First-principles data

formula	space group	case	theory	remark	result
B₂Al₂AsSb₃	Fmm2, No. 42	-	BEEF-vdW	-	electronic density of states near the Fermi level (within about 0.2 eV) 0.022 states/eV per atom
cesium indium bismuth iodide Cs₂InBiI₆	Fm3̄m, No. 225	under biaxial strain of +3% in the (111) plane, other dimensions fixed	DFT-LDA	-	theoretical band gap 0.15 eV
lutetium yttrium oxide Lu₃YO₆	R3̄, No. 148	using the Lu₃ScO₆ cell parameters	HSE	-	theoretical band gap 5.74 eV
intermetallic CoIr₃	Pm3̄m, No. 221	(001) in-plane biaxial strain of +1.2%	r2SCAN+rVV10	-	average volume per atom 13.5 Å³/atom
Ga₂S₂Te	R3̄m, No. 166	(0001) in-plane biaxial strain of -2%	rev-vdW-DF2	-	average volume per atom 21.2 Å³/atom
carbon diselenide	P3̄m1, No. 164	-	rVV10	-	formation energy per atom 1.40 eV per atom
PtCs₂TeO₆	P3̄m1, No. 164	-	PET-OMAD-S (machine-learned potential)	-	K_0 33 GPa
Ga4TeSeS2	-	sheet, +0.75% uniaxial strain along a shortest lattice vector	HSE06+D3(BJ)	-	theoretical band gap 2.43 eV
copper nickel molybdenum oxide Cu₂NiMoO₆	R3, No. 146	-	LDA+U	-	total magnetic moment per atom 0.40 μB per atom
Ti₃SeTe₅	P3m1, No. 156	[11̄00]–[112̄0] shear strain: +1.5%	HSE06+D3(BJ)	-	electronic density of states near the Fermi level (within about 0.2 eV) 0.254 states/eV per atom
intermetallic CrMo₃	Fm3̄m, No. 225	at 5 gigapascals	HSE	doubtful	average band velocity magnitude at E_F 4.320 10⁵ m/s
wurtzite aluminum nitride	-	[112̄0]–[11̄00] shear strain: +3.38%	WC	-	hole effective mass (harmonic mean over directions) 0.718 m_e